Computed values

compound	symmetry	system	method	remark	result
amorphous InGaZnO4	-	O atom (neighbours Ga at 1.82 Å (which has 4 O), Zn at 1.98 Å (4 O), In at 2.10 Å (5 O)), defect-free, quenched sample 6, 1 eV broadening, energy scale calibrated to ZnO's measured peak	LAK with a full core hole on r²SCAN geometries	such values missed their lab check; a learned potential made the glass	onset of the O K-edge absorption (where the cross-section reaches 0.25 Mb) 532.02 eV; centroid of the O K-edge absorption (over 528 to 548 eV) 538.45 eV; peak energy of the O K-edge absorption (1st of 3 peaks) 535.0 eV; peak energy of the O K-edge absorption (2nd of 3 peaks) 537.2 eV; peak energy of the O K-edge absorption (3rd of 3 peaks) 539.8 eV
bare Pt(111)	-	O atom (in C9H9O3Ru; bonded to C; O-C 1.17 Å; one of 2 alike) of the adsorbed product of the step Ru(dmbd)(CO)3 → C9H9O3Ru* + H* (Ru(dmbd)(CO)3 dissociates at a C-H bond of one of the diene's methyls; dmbd = 2,3-dimethylbutadiene), coverage 0.94 per nm²	RPBE ΔSCF on r²SCAN+rVV10 geometries	its lab check passed, but had no case like this; the program warned about the relaxation's electronic state; the product may have lower forms	core-level O 1s binding energy (from the Fermi level, calibrated to one measured line) 531.12 eV
t-HfO2 (110) slab in vacuum (P42/nmc, 4 cation layers)	-	orientation given for a 3.6 × 3.6 × 5.2 Å bulk cell, each surface carrying 2 adsorbed H2O per 26 Å²	r²SCAN+rVV10	not checked against measurements	energy relative to the bulk monoclinic (P21/c) phase and free H2O at 0 K 26.9 meV per cation; energy of the crystal that it was cut from relative to the bulk monoclinic (P21/c) phase 127.8 meV per cation
a rearranged form of bare β-Si3N4(0001), after replacing 2 N by 3 O at 5.3 places per nm²	-	1.50 nm² cell	r²SCAN+rVV10	a rebuilt layer, which a real surface needn't reach; from a provisional projection; the slab may be too thin	mean O-Si ICOHP (added O bonded to 2 Si) -8.80 eV; mean O-Si bond order ICOBI (added O bonded to 2 Si) 0.75
HfN(100) slab with Hf/N termination and a NH3 adsorbate layer	-	1.03 nm² surface supercell	rev-vdW-DF2	the program warned about an electronic state	work function (1.0 per nm²) 2.56 eV; mean Bader charge per adsorbate (1.0 per nm²) -0.03 e; work function (1.9 per nm²) 2.42 eV; mean Bader charge per adsorbate (1.9 per nm²) -0.05 e; work function (2.9 per nm²) 2.46 eV; mean Bader charge per adsorbate (2.9 per nm²) -0.09 e
F-Si(100) surface (2×1, 1 F on each dimer atom)	-	etch step (*Si)2(*SiF)Si• + NF3(g) → (*Si)2(*SiF)SiF + NF2(g) (the dangling bond taking F from NF3), 1.18 nm² supercell	r²SCAN+rVV10	not checked against measurements	adsorption energy before reaction (negative if bound) -0.27 eV; reaction energy (from the separated reactants to the separated products) -3.15 eV; reaction energy (from the separated reactants to the adsorbed products, before desorption) -3.30 eV; desorption energy of the gaseous product 0.15 eV
clean (100)-oriented TiN surface	-	reaction Ru(EtCp)2 → C14H17Ru* + H* (by C-H scission, on the surface's metal atoms; Ru(EtCp)2 = bis(ethylcyclopentadienyl)ruthenium) at a full inhibitor layer of hexamethyldisilazane (bound by SiMe3(NHSiMe3) → Si2C6H18N* + ½ H2; 1.7 per nm²), less one molecule per cell,, 1.78 nm² surface unit cell	r²SCAN+rVV10	not checked against measurements; its electronic state is in doubt; other bonds change too	reaction energy (from the separated reactants to the adsorbed products) -0.37 eV
hydroxylated w-ZnO(0001) with a bridging OH coverage of 5.6 nm⁻²	-	C atom (in C2H5S; bonded to 2 H, C and S) of the adsorbed product of the step OH* + EtSH → SEt* + H2O, at a coverage of 0.92/nm²	PBEsol ΔSCF on r²SCAN+rVV10 geometries	its lab check passed, but had no case like this; the slab has an unscreened polarization field; the slab's own field lowers the top's lines by roughly 0.2 eV against the substrate's; the product may have lower forms	core-level C 1s binding energy (from the vacuum level of the adsorbate-free surface, calibrated to one measured line) 288.85 eV
amorphous InGaO_x (In/Ga = 3/1)	-	O atom (bonded to 2 In and 1 Ga at 1.85 to 2.14 Å), quenched structure 2, no defects	HSE06 on r²SCAN geometries	such values missed their lab check; a learned potential made the glass	quadrupole coupling C_Q of ¹⁷O 3.98 MHz
Mo	Im-3m	in uniaxial strain normal to (110), lateral lattice held	r2SCAN	-	distance between the Mo-Mo neighbours that the load stretches most (at 15% tensile strain) 3.008 Å; distance between the Mo-Mo neighbours that the load stretches most (at 18% tensile strain) 3.065 Å
F solute atom at the Σ3 (111) symmetric tilt grain boundary about [1-10] in fcc Cu	-	solute coverage of one atom per 0.66 nm²	r2SCAN	not checked against measurements	free-surface segregation energy from a substitutional site in bulk Cu (negative if bound) (solute left where the cleavage finds it) -1.73 eV
nitrogen impurity at the (11-23)[1-100] symmetric tilt boundary in hexagonal close-packed ruthenium	-	solute coverage of one atom per 0.83 nm²	r2SCAN	this method missed its lab check	segregation energy from an interstitial site in bulk Ru (negative if bound) (most stable site) -1.55 eV
amorphous SiO2 with 4.1 OH per nm²	-	O atom (in a molecule with no bond to the surface; bonded to H and C; accepting an H bond from O, donating an H bond to O) of intact adsorbed iPrOH, coverage 0.69 per nm²	PBEsol ΔSCF on r²SCAN+rVV10 geometries	not checked against measurements; one small patch, and a learned potential made the glass; the surface is metastable, as it has a lower form	core-level O 1s binding-energy shift (relative to O bonded to H and C in gaseous iPrOH) -0.25 eV
gaseous VO(OMe)2⁻	-	triplet, anion of: dimethoxooxovanadium	B2GP-PLYP-D3(BJ)//ωB97X-D3(BJ)	the singlet is spin-contaminated, so the true gap may differ much	electronic energy of the singlet relative to the triplet 0.26 eV
reaction AlH2(Me-amd)* → AlH(Me-amd)* + H* on Rh(111)	-	Me-amd: N,N'-dimethylacetamidinate	harmonic transition-state theory on r²SCAN+rVV10//rev-vdW-DF2	the same calculation in rev-vdW-DF2 missed its lab check on barriers; the path may not begin at the reactant's pose; no saddle was found on the path; the slab's lower magnetic state isn't used	log10 of the backward rate constant in s⁻¹ (300 °C, per site at unit coverages) 12.7; log10 of the reaction probability per collision from the gas (300 °C) 0.0
single oxygen vacancy near the interface between (100)-oriented orthorhombic Hf0.5Zr0.5O2 and the amorphous SiO2 beneath it	-	0.3 Å into the orthorhombic Hf0.5Zr0.5O2 from interface 1, total charge 0, reaction: the O vacancy + H2 → 2 H on its cations	RPBE + transition-state theory with a kT/h prefactor	one path at one site in one model; the bonds that change differ from those named; not checked against measurements	log10 of the zero-point-corrected reverse rate per second (at 125 °C) -6.8; log10 of the zero-point-corrected reverse rate per second (at 400 °C) 1.5